DFT results

CdSnZn2Te4 (space group C2/m) by HISS => min. optical phonon freq. at Γ (imag. as negative) -35.09 cm-1
Pt2AuAl (space group P4/mmm), using the Pt2CuAl cell parameters by DFT-r2SCAN => min. optical phonon freq. at Γ (imag. as negative) 97.52 cm-1
ZrTiSe4 (space group P2/m) by r2SCAN+D3(BJ) => min. optical phonon freq. at Γ (imag. as negative) -31.00 cm-1
LaOsSi3 (space group I4mm), -2% biaxial strain in the (001) plane by DFT-HSE06 => min. optical phonon freq. at Γ (imag. as negative) 131.2 cm-1
RbBeAs (space group P-6m2) by MACE-MPA-0 (machine-learned potential) => min. optical phonon freq. at Γ (imag. as negative) 83.42 cm-1
GdSnC (space group P4/nmm) by DFT-PBEsol => min. optical phonon freq. at Γ (imag. as negative) 54.23 cm-1
Hf2ZrGa3 (space group Cmmm), under biaxial strain of +0.75% in the (001) plane by MACE-MPA-0 (machine-learned potential) => min. optical phonon freq. at Γ (imag. as negative) 82.18 cm-1
HfV3Si2C2 (space group P3m1) by DFT-PBEsol => min. optical phonon freq. at Γ (imag. as negative) 106.4 cm-1, ρph(300 K) in the ab plane 29.11 μΩ-cm, ρc (phonon-limited, 300 K) 74.12 μΩ-cm, electron-phonon coupling strength λ 0.501, electronic mean free path at T = 300 K 5.674 nm